Calculated properties

[rev-vdW-DF2] hydroxylated α-cristobalite SiO2(101) (single silanols, 4.9 OH/nm²), band of the O-H stretch of weakly hydrogen-bonded OH bonded to Hf and Si (one mode per cell) at the reacting site after the step B-O-H* + Hf(NMe2)4 → B-O-Hf(NMe2)3* + HNMe2 (earlier: BCl3 binds at O-H and loses Cl as HCl, then H2O replaces the grafted group's Cl with OH, releasing HCl (twice)), simulation cell of 1.6 nm² (remark: not checked against measurements; the product may have lower forms): out-of-plane IR intensity per cell = 49 km/mol
[rev-vdW-DF2] Ru(0001), with a quarter layer of O in hcp hollows (2×2), band of the antisymmetric Ti-O stretch of O bonded to three Ru and Ti (mixed with the Ru-O stretch of O bonded to three Ru and Ti; symmetric Ti-N stretch of N bonded to two C and Ti; one mode per cell) at the reacting site after the step Ti(NMe2)4 → Ti(NMe2)3* + NMe2*, 1.0 nm² cell (remark: not checked against measurements; the product may have lower forms): out-of-plane IR intensity per cell = 12 km/mol
[DFT-PBEsol] hydroxylated α-Al2O3(0001) slab bearing 15.3 bridging OH per square nanometer of surface, band of the Hf-O stretch of O bonded to two Al and Hf (mixed with the Al-O stretch of O bonded to two Al and Hf; one mode per cell) at the reacting site before the step O-HfCl3* + H2O → O-HfCl2(OH)* + HCl (earlier: HfCl4 binds at O-H and loses Cl as HCl), simulation cell of 1.4 nm² (remark: not checked against measurements; rough, from few k-points): integrated IR absorption intensity per cell, summed over both in-plane polarisations = 250 km/mol
[DFT-PBEsol] amorphous InGaZnO4 with 6.9 OH per nm², band of the Mo-Cl stretch of Cl bonded to Mo (mixed with the In-O stretch of OH bonded to Ga and In; one mode per cell) at the reacting site before the step O-MoO2Cl* + H2O → O-MoO2(OH)* + HCl (earlier: MoO2Cl2 binds at O-H and loses Cl as HCl), 1.2 nm² cell (remark: not checked against measurements; one small patch, and a learned potential made the glass; less sure, as it couples to atoms that were held): out-of-plane IR intensity per cell = 2.7 km/mol
[DFT-PBEsol] β-Si3N4(0001) surface terminated with 6.0 NH2 and 6.0 NH per nm², band of the antisymmetric Si-N stretch of N bonded to Hf and two Si (one mode per cell) at the reacting site before the step N-HfCl3* + N2H4 → N-HfCl2(NHNH2)* + HCl (earlier: HfCl4 binds at N-H and loses Cl as HCl), simulation cell of 1.5 nm² (remark: not checked against measurements): out-of-plane IR intensity per cell = 55 km/mol
[rev-vdW-DF2] OH-covered monoclinic HfO2(-111) (2.3 terminal OH nm⁻², 2.3 bridging OH nm⁻²), band of the O-H stretch of OH bonded to Hf (one mode per cell) at the reacting site before the step O-H* + SiCl4 → O-SiCl3* + HCl, simulation cell of 1.3 nm² (remark: not checked against measurements): out-of-plane IR intensity per cell = 12 km/mol
[DFT-PBEsol] uncovered (111) face of aluminum, band of the rock of CH3 bonded to Al (2 modes per cell) at the reacting site after the step SiMe3* → SiMe2* + Me* (earlier: SiMe3(NMe2) dissociates at its bond to NMe2), simulation cell of 1.1 nm² (remark: not checked against measurements; the product may have lower forms): out-of-plane IR intensity per cell = 14 km/mol
[rev-vdW-DF2] uncovered (111) face of iridium, band of the antisymmetric B-F stretch of F bonded to B (one mode per cell) at the reacting site before the step F* + BF2* → BF3 (earlier: BF3 dissociates at its bond to F), simulation cell of 1.0 nm² (remark: not checked against measurements): out-of-plane IR intensity per cell = 0.0 km/mol